We ran DFT-HSE06 on Ag4Si in P-421c and found that its calculated band gap E$_g$ is 0.00 eV. We ran BEEF-vdW on a B-for-C substitution (site 3 of 3) in AgC$_4$N$_3$ in Ima2 (on 1 of 32 sublattice sites) and found that its cell spin magnetic moment is 1.001 μ_B and its highest spin moment of any atom is 0.185 μ_B. When the (001) surface of SrIrO4 in C2/c (10.2 Å film) is calculated with DFT-r2SCAN, the CBM depth below vacuum is 5.27 eV. When a P-for-Se substitution (site 3 of 4) in W$_3$MoS$_2$Se$_4$Te$_2$ in P3m1 (on 1 of 12 sublattice sites) is calculated with r2SCAN+D3(BJ), the energy of substitution is 1.15 eV. We ran DFT-r2SCAN on ScHfRh$_6$ in P4/mmm and found that its cell parameter a is 5.530 Å, its c lattice constant is 3.906 Å, its density ρ is 11.69 g/cm^3, its mean nearest-neighbour distance is 2.756 Å and its average distance between Hf and its 12 nearest neighbours is 2.759 Å. When neutral interstitial N in MgRhCu$_2$ in P4/mmm (32 atoms/cell) is calculated with OFR2, the DOS within ~0.4 eV of E$_F$ is 0.416 states/eV per atom. We ran SCAN+rVV10 on the (100) surface plane of Mo$_2$CoNi in I4/mmm (5.5 Å thin film) (remark: doubtful) and found that its calculated band gap E$_g$ is 0.00 eV. When MnFe4Ni15 in P4/mmm is calculated with r2SCAN+rVV10, the DOS within ~0.4 eV of E$_F$ is 0.566 states/eV per atom, the spin polarisation in the vicinity of the Fermi level is -47.66 % and the highest spin moment of any atom is 3.624 μ_B. When the (100) surface plane of VO in P4/nmm (7.0 Å thin film) is calculated with WC, the DOS within ~0.2 eV of E$_F$ is 0.804 states/eV per atom. When CsCaMnCl6 in C2 is calculated with SCAN, the highest spin moment of any atom is 3.785 μ_B. We ran r2SCAN+rVV10 on neutral S on the Te site (site 2 of 3) in W$_2$Mo$_2$S$_5$Te$_3$ in P3m1 (48 atoms/cell) and found that its average outward relaxation of the first-neighbor shell around the defect is -0.054 Å and its largest atomic shift in the host crystal is 0.054 Å. When the (10$\bar{1}$0) surface plane of ScIrGa in P$\bar{6}$2m (6.1 Å thin film) is calculated with r2SCAN+SOC, the DOS within ~0.2 eV of E$_F$ is 0.584 states/eV per atom. We ran DFT-r2SCAN on the (001) surface plane of MgZnO$_2$ in I4$_1$/amd (8.5 Å thin film) and found that its mean nearest-neighbour distance is 2.097 Å, its slab thickness d between the centres of the outermost atoms is 6.500 Å and its shortest interatomic contact is 2.072 Å. When a neutral Nb vacancy in Ba3MnNb2O9 in P-3m1 (30-atom cell, from the pure elements) is calculated with DFT-HSE06 (remark: doubtful: it includes the strain energy of another functional's geometry), the E$_f$ is 11.68 eV. When a (10-10) film of Ca3RhIn3Ge2 (about 13 Å thick (on the ordered crystal's own axes), with Sr for the outermost Ca) is calculated with optPBE-vdW, the DOS within ~0.2 eV of E$_F$ is 0.649 states/eV per atom. We ran DFT-r2SCAN on the (10$\bar{1}$1) surface plane of Y$_2$Hf$_2$Ir$_3$ in R$\bar{3}$m (11.7 Å thin film) and found that its mean nearest-neighbour distance is 2.724 Å, its slab thickness d between the centres of the outermost atoms is 10.40 Å and its shortest interatomic contact is 2.626 Å. When a neutral N interstitial in NpSbSe in P4/nmm (24-atom cell) is calculated with DFT-HSE06, the DOS within ~0.4 eV of E$_F$ is 0.209 states/eV per atom, the spin polarisation in the vicinity of the Fermi level is 34.93 %, the cell spin magnetic moment is 29.98 μ_B and the highest spin moment of any atom is 3.681 μ_B. We ran rev-vdW-DF2 on a sheet of InGaS$_2$ in P6$_3$mc (thickness of 2 layers) (remark: doubtful) and found that its m$_h$* (harmonic average over directions) is 3.378 m0. When a neutral P-site vacancy (site 1 of 2) in SnIn$_2$GeP$_4$ in Fmm2 (32 atoms/cell) is calculated with DFT-PBEsol, the DOS within ~0.4 eV of E$_F$ is 0.178 states/eV per atom. We ran r2SCAN+SOC on LaIr4Ge6 in I-42m and found that its DOS within ~0.4 eV of E$_F$ is 0.296 states/eV per atom. When a Nb-for-Ti substitution in Cr$_2$TiTa$_2$C$_5$ in R3m (on 1 of 4 sublattice sites) is calculated with MS-PBEl (remark: not the ground state), the DOS within ~0.4 eV of E$_F$ is 0.315 states/eV per atom, the spin polarisation in the vicinity of the Fermi level is 24.30 %, the cell spin magnetic moment is 18.07 μ_B and the highest spin moment of any atom is 2.365 μ_B. When a Ti-for-Cu substitution in T′-La$_2$CuO$_4$ (on 1 of 5 sublattice sites) is calculated with DFT-PBEsol, the DOS within ~0.4 eV of E$_F$ is 0.127 states/eV per atom, the spin polarisation in the vicinity of the Fermi level is 29.53 %, the cell spin magnetic moment is 0.444 μ_B and the highest spin moment of any atom is 0.283 μ_B. When a sheet of Ga$_3$SeS$_2$ in Cm (thickness of 2 layers) is calculated with DFT-r2SCAN (remark: doubtful), the ionization potential (IP) is 5.78 eV. We ran r2SCAN+rVV10 on the (100) surface plane of NaNiO$_2$ in Pmmn (5.6 Å thin film) and found that its highest spin moment of any atom is 1.522 μ_B.